We ran DFT (r2SCAN) on Ba2PdCu3Ge4 [P-4m2] and found that its volume is 20.4 A^3/atom.
We ran DFT (r2SCAN) on Sc2Ni12P7 [P-6] and found that its ΔE_f is -0.80 eV/atom.
When TaNi2Zn [Fm-3m] is calculated with DFT (r2SCAN), the calculated E_g^SOC is 0.00 eV.
When scheelite-type samarium orthovanadate is calculated with DFT (r2SCAN), the elastic tensor component C11 is 240 GPa, the elastic tensor component C12 is 126 GPa, the elastic tensor component C13 is 106 GPa, the elastic tensor component C33 is 216 GPa, the elastic tensor component C44 is 61.0 GPa and the elastic tensor component C66 is 77.5 GPa.